Simulation summary

Q: What does WC give for Zn$_2$Ge$_2$PAs$_3$ (#42) (remark: doubtful: it includes the strain energy of another functional's geometry)?
A: The energy relative to the C2 ordering is 21.36 meV atom⁻¹.

Task: estimate the DFT-LDA result for MgLi$_2$SiS$_2$Se$_2$ (#6) (Pm ordering, 58% unlike pairs) (remark: doubtful: it includes the strain energy of another functional's geometry).
Answer: energy relative to the C2 ordering 2.807 meV atom⁻¹

Task: estimate the r²SCAN result for Ag2HgGeSe2Te2 (P1) (P1 order with 50% unlike pairs) (remark: doubtful: it includes the strain energy of another functional's geometry).
Answer: energy relative to the C2 ordering 60.95 meV atom⁻¹

Task: estimate the WC result for SrAu$_2$GeS$_2$Se$_2$ (#18) (P21212 ordering, 46% unlike pairs) (remark: doubtful: it includes the strain energy of another functional's geometry).
Answer: energy relative to the C2 ordering 5.016 meV atom⁻¹

Task: estimate the HSE result for SrAg$_2$GeS$_2$Se$_2$ (#1) (P1 ordering, 56% unlike pairs).
Answer: energy relative to the C2 ordering 0.007 meV atom⁻¹

Task: estimate the r2SCAN0 result for Cu$_2$ZnSnS$_2$Se$_2$ (#1) (P1 ordering, 50% unlike pairs) (remark: doubtful: it includes the strain energy of another functional's geometry).
Answer: energy relative to the C2 ordering 8.851 meV atom⁻¹

Q: What does GGA-PBEsol give for Ag$_2$HgSnS$_2$Se$_2$ (#1) (P1 ordering, 67% unlike pairs)?
A: The energy relative to the C2 ordering is 22.33 meV atom⁻¹.

Task: estimate the PET-OMat-S (machine-learned potential) result for Ag$_2$Ga$_2$SSe$_3$ (#1) (P1 ordering, 67% unlike pairs).
Answer: energy relative to the C2 ordering -0.102 meV atom⁻¹

Task: estimate the GAM result for Cd$_2$Si$_2$PAs$_3$ (#5) (P1 ordering, 67% unlike pairs) (remark: doubtful: it includes the strain energy of another functional's geometry).
Answer: energy relative to the C2 ordering -0.032 meV atom⁻¹

Task: estimate the r2SCANh result for Y$_3$LuS$_4$Te$_2$ (#2) (P-1 ordering, 36% unlike pairs) (remark: doubtful: it includes the strain energy of another functional's geometry).
Answer: energy relative to the C2 ordering -0.061 meV atom⁻¹

Q: What does PBEsol+D3(BJ) give for Mg$_2$Sn$_2$PAs$_3$ (#9) (remark: doubtful: it includes the strain energy of another functional's geometry)?
A: The energy relative to the C2 ordering is 34.39 meV atom⁻¹.

Q: What does GGA-PBEsol give for Sr$_3$PbCu$_2$O$_6$ (#2) (P-1 ordering, 39% unlike pairs)?
A: The energy relative to the C2 ordering is 3.644 meV atom⁻¹.

Q: What does HSE give for La2PdAuAg4 (P1) (P1 order with 33% unlike pairs) (remark: doubtful: it includes the strain energy of another functional's geometry)?
A: The energy relative to the C2 ordering is 3.499 meV atom⁻¹.

Q: What does HSE give for Be2Si2P3As (P1) (P1 order with 58% unlike pairs)?
A: The energy relative to the C2 ordering is 42.77 meV atom⁻¹.

Q: What does HSE give for HfTi$_2$Si$_3$ (#15) (remark: doubtful: it includes the strain energy of another functional's geometry)?
A: The energy relative to the C2 ordering is 1.353 meV atom⁻¹.

Q: What does vdW-DF-cx give for La2Co2PbGe3Si2 (Ima2) (remark: doubtful: it includes the strain energy of another functional's geometry)?
A: The energy relative to the C2 ordering is -4.986 meV atom⁻¹.

Q: What does PET-MAD-S 1.6 (machine-learned potential) give for MgCd2Te3 (C222) (C222 order with 27% unlike pairs)?
A: The energy relative to the C2 ordering is 0.279 meV atom⁻¹.

Task: estimate the r²SCAN result for SrMoWS$_6$ (#12).
Answer: energy relative to the C2 ordering 2.246 meV atom⁻¹

Task: estimate the PET-OMAD-S (machine-learned potential) result for Al4Cu2NbW (C222) (P-4m2 atomic arrangement).
Answer: energy relative to the C2 ordering 5.053 meV atom⁻¹

Q: What does RPA@r2SCAN give for ordered Zr$_{0.5}$Ti$_{0.5}$N (#12)?
A: The energy relative to the C2 ordering is -2.651 meV atom⁻¹.

Task: estimate the r²SCAN result for MgCdZnSe$_2$S (#4).
Answer: energy relative to the C2 ordering -1.592 meV atom⁻¹

Task: estimate the PBEsol0 result for Ag2Al2STe3 (Pc) (P1 order with 42% unlike pairs) (remark: doubtful: it includes the strain energy of another functional's geometry).
Answer: energy relative to the C2 ordering 8.131 meV atom⁻¹